r2SCAN+U run on orthorhombic Co1 Mg14 O16 V1 (space group #47), for T = 300 K finished: lattice thermal conductivity = 33 W/(m K), isotopically pure lattice thermal conductivity = 34 W/(m K), lattice thermal conductivity in 100 nm grains = 14 W/(m K), lattice thermal diffusivity = 10 mm²/s, isochoric heat capacity = 3.30 MJ/(m³ K), heat capacity weighted anharmonic linewidth percent of frequency = 0.75
HSE06 + spin-orbit coupling run on orthorhombic Ba3 Ca1 Se4 (space group #65), holes finished: highest power factor over relaxation time (300 K) = 9.9 ×10¹⁰ W/(m K² s), highest power factor over relaxation time (600 K) = 30 ×10¹⁰ W/(m K² s), highest power factor over relaxation time (900 K) = 48 ×10¹⁰ W/(m K² s)
r2SCAN+U run on scheelite ErCrO4 (remark: without LO-TO splitting) finished: top optical phonon = 834 cm⁻¹
HSE06 + spin-orbit coupling run on tetragonal Ag2 K1 S4 Sb1 (space group #121) finished: undoped Seebeck coefficient (a, 600 K) = -339 μV/K, undoped Seebeck coefficient (a, 900 K) = -229 μV/K, undoped Seebeck coefficient (c, 600 K) = -570 μV/K, undoped Seebeck coefficient (c, 900 K) = -392 μV/K